tetragonal MoRuCo2 [P4/mmm] was studied in SevenNet-l3i5 (machine-learned potential), where its energy of formation equals 0.04 eV per atom. hexagonal ReC2 [P63/mmc] was studied in GGA-PBE, where its energy of formation equals 1.32 eV per atom. Within DFT-LDA, tetragonal CdZnSe2 [P-4m2] is found to have an energy of formation of -0.58 eV per atom. TaPt2Ga [Fm-3m] was studied in GGA-PBEsol, where its energy of formation equals -0.45 eV per atom. tetragonal Ga2ScInN4 [P4mm] was studied in PET-OMAD-S (machine-learned potential), where its energy of formation equals -0.52 eV per atom. Within MACE-MPA-0 (machine-learned potential), tetragonal Mg2Ge [I4/mcm] is found to have an energy of formation of -0.11 eV per atom. In the lab, Mg2Ge (Fm-3m) shows a formation enthalpy of -27.53 kcal/mol (298 K). Within GGA-PBE, In2PAs [R-3m] is found to have an energy of formation of -0.03 eV per atom. tetragonal HfZr3N4 [P4/mmm] was studied in GGA-PBEsol, where its energy of formation equals -1.92 eV per atom. tetragonal Ti2HfCN2 [I4/mmm] was studied in GGA-PBE (remark: doubtful: it includes the strain energy of another functional's geometry), where its energy of formation equals -1.52 eV per atom. Within GGA-PBEsol, tetragonal Li2CaGeO4 [I-42m] is found to have an energy of formation of -2.34 eV per atom. hexagonal CsCl [P63/mmc] was studied in GGA-PBEsol, where its energy of formation equals -1.97 eV per atom. Measurements on CsCl (Pm-3m) find a formation enthalpy of -443.04 kJ/mol, or -2.2959 eV/atom (298 K). Within r²SCAN, cubic Al4SbP3 [P-43m] (remark: doubtful: it includes the strain energy of another functional's geometry) is found to have an energy of formation of -0.57 eV per atom. Within DFT-LDA, tetragonal Hf3VN4 [P4/mmm] (remark: doubtful) is found to have an energy of formation of -1.90 eV per atom. Within GGA-PBEsol, D019 ZrNi3 is found to have an energy of formation of -0.49 eV per atom. Within r²SCAN, tetragonal MoTaNbC3 [I4mm] is found to have an energy of formation of -0.45 eV per atom. tetragonal HfTiNbN3 [I4mm] was studied in r²SCAN, where its energy of formation equals -1.66 eV per atom. Within SevenNet-0 (machine-learned potential), cubic TiNi2Zr [Fm-3m] is found to have an energy of formation of -0.34 eV per atom. Within PET-OMAD-S (machine-learned potential), cubic TiCuIrAl [F-43m] is found to have an energy of formation of -0.66 eV per atom. trigonal Al4As3Sb [P3m1] was studied in PET-OMAD-S (machine-learned potential), where its energy of formation equals -0.32 eV per atom. rock-salt AgCl [Fm-3m] was studied in PBE+D3(BJ), where its energy of formation equals -0.57 eV per atom. In the lab, it shows a formation enthalpy of -127.07 kJ/mol (298.15 K). TlInS2-II [R-3m] was studied in PET-OMat-S (machine-learned potential), where its energy of formation equals -0.53 eV per atom. Within GGA-PBEsol, tetragonal MoTaCN [P4/mmm] is found to have an energy of formation of -0.50 eV per atom. Within RPBE, RuRhAl2 [P4/mmm] is found to have an energy of formation of -0.89 eV per atom. trigonal In3STe2 [P-3m1] was studied in PET-OMAD-S (machine-learned potential), where its energy of formation equals -0.33 eV per atom. Within PET-MAD-S 1.6 (machine-learned potential), cubic GaAl3As4 [P-43m] is found to have an energy of formation of -0.57 eV per atom. Within GGA-PBEsol, TiCuAl2 [P4/mmm] is found to have an energy of formation of -0.40 eV per atom. rhombohedral Zr3CN [R3m] was studied in PW91 (remark: doubtful: it includes the strain energy of another functional's geometry), where its energy of formation equals -1.24 eV per atom. tetragonal TiNb2Ru3 [P4/mmm] was studied in GGA-PBE (remark: doubtful: it includes the strain energy of another functional's geometry), where its energy of formation equals -0.38 eV per atom. Ta2WN3 [P-62m] was studied in GGA-PBEsol, where its energy of formation equals -1.02 eV per atom. cubic Li4H3Cl [Pm-3m] was studied in PET-OMAD-S (machine-learned potential), where its energy of formation equals -0.67 eV per atom. Within r²SCAN, rhombohedral Nb2MoB6 [R-3m] is found to have an energy of formation of -0.59 eV per atom. tetragonal HfZr2C3 [I4/mmm] was studied in r²SCAN (remark: doubtful: it includes the strain energy of another functional's geometry), where its energy of formation equals -1.10 eV per atom.